Simulation summary

Formula, Symmetry, Case, Method, Result
HfZr2SiC4, #156, +1.5% biaxial strain in the (11-20) plane, DFT-r2SCAN, cell length a 3.489 Å; lattice parameter c 11.61 Å; density ρ 6.015 g/cm³; average nearest-neighbor distance 2.080 Å; d_min(Si–first shell) 1.907 Å; longest Si–neighbour distance in the first coordination sphere 2.128 Å
NiAl4Si, P4/mmm, -, DFT-r2SCAN, cell length a 4.028 Å; lattice parameter c 6.010 Å; density ρ 3.316 g/cm³; average nearest-neighbor distance 2.453 Å